[RPBE] AuCuMn2As2 (P-4m2): electronic DOS in a window of about ±0.2 eV centered on the Fermi energy = 0.416 states/eV per atom, spin polarization ratio near the Fermi energy = 4.34 %, highest spin magnetic moment among all atomic sites = 3.693 μB